Calculated properties

PBE run on Ir2 Ni1 Ru1 Si8 [P2/m, monoclinic] finished: average distance from Ir to its 8 nearest neighbors = 2.470 Å
PBE run on Al12 Ir3 Ni2 Rh6 Ru1 [Fmm2, orthorhombic] finished: average distance from Ir to its 8 nearest neighbors = 2.606 Å
PBEsol run on Co2 Ir1 Ru1 Si8 [Cmmm, orthorhombic] finished: average distance from Ir to its 8 nearest neighbors = 2.467 Å
PBEsol run on Co1 Ir2 Ru1 Si8 [Cmmm, orthorhombic] finished: average distance from Ir to its 8 nearest neighbors = 2.462 Å